Crystal	Space group	System	Functional	Remark	Result
gaseous Pd(PMe3)	-	name: (trimethylphosphine)palladium	binary-encounter-Bethe (BEB) theory on G0W0 levels//ωB97X-D3(BJ)	not checked against measurements	total electron-impact ionization cross section at 50 eV 22.6 Å²; total electron-impact ionization cross section at 70 eV 23.3 Å²; total electron-impact ionization cross section at 100 eV 22.3 Å²; total electron-impact ionization cross section at 200 eV 17.6 Å²; total electron-impact ionization cross section at 500 eV 10.3 Å²; total electron-impact ionization cross section at 1000 eV 6.22 Å²
Ta5N6	P6_3/mcm, no. 193	one extra Bi atom, on a Ta site, having kicked out the Ta atom	r2SCAN	-	Bader charge of Bi 1.74 e; magnetic moment of Bi 0 μB; relaxation volume 20.0 Å³; shortest Bi-N distance 2.19 Å